Simulation summary

the Al1 Ba2 Pd6 Sb1(11-20) surface (R-3m, rhombohedral) (6.8 Å thick layer) was studied in r²SCAN+SOC (remark: doubtful: it includes the strain energy of another functional's geometry), where its surface energy σ equals 0.83 J m⁻².
Ti incorporated on the Co sublattice in C15 TaCo2 (Fd-3m, cubic) (6.25% Ti doping) was studied in DFT (r2SCAN), where its lattice constant a equals 6.800 angstrom, its ⟨d⟩ from the doped site to its 6 NNs equals 2.425 angstrom and its relative change in volume per atom equals 1.976 %.
A neutral Sb-on-Fe antisite in filled skutterudite BaFe4Sb12 (34-atom simulation cell) was studied in r²SCAN+SOC, where its near-Fermi-level density of states (DOS, window half-width ≈ 0.4 eV) equals 0.275 states/eV per atom, its total spin magnetic moment of the cell equals 1.033 μB, its highest spin magnetic moment among all atomic sites equals 0.522 μB and its magnitude of the largest atomic orbital magnetic moment equals 0.054 μB.
Within DFT-PBEsol, the Co2 Ni2 Pd1(1 0 1) surface (I4/mmm, tetragonal) (10.0 Å thick layer) is found to have a surface energy σ of 2.47 J m⁻².
Within DFT-PBEsol, P incorporated on the Zn sublattice in chalcopyrite ZnGeAs2 (substituted fraction x = 1/16) (remark: doubtful) is found to have a substitutional energy of 2.48 eV.
the Ir2 Si1(1 0 0) surface (Pnma, orthorhombic) (5.3 Å thick layer) was studied in DFT (r2SCAN) (remark: doubtful), where its near-Fermi-level density of states (DOS, window half-width ≈ 0.2 eV) equals 0.746 states/eV per atom.
the Au1 C1 Zr3(1 1 0) surface (Cmcm, orthorhombic) (9.7 Å thick layer) was studied in DFT (r2SCAN), where its near-Fermi-level density of states (DOS, window half-width ≈ 0.2 eV) equals 0.658 states/eV per atom.
Within PBEsol+D3, the C1 Cs1 O3(11-20) surface (R-3c, rhombohedral) (8.9 Å thick layer) (remark: doubtful: it includes the strain energy of another functional's geometry) is found to have a surface energy σ of 0.24 J m⁻².
the Cs2 Ge2 Hg3 S8(0 0 1) surface (P-1, triclinic) (8.5 Å thick layer) was studied in HSEsol, where its VBM depth below vacuum equals 6.41 eV.
Nb1 Si2 Zr2 (P4/mbm, tetragonal) was studied in DFT (r2SCAN), where its formation energy from the elements equals -0.92 eV atom⁻¹.
As3 Ga8 Sb5 (P1, triclinic) was studied in DFT (r2SCAN), where its lattice constant a equals 4.219 angstrom, its unit-cell parameter b equals 7.306 angstrom and its lattice parameter c equals 13.98 angstrom.
the Au2 In1 Mg4(10-11) surface (R-3m, rhombohedral) (11.9 Å thick layer) was studied in DFT-PBEsol, where its computed band gap equals 0.00 eV.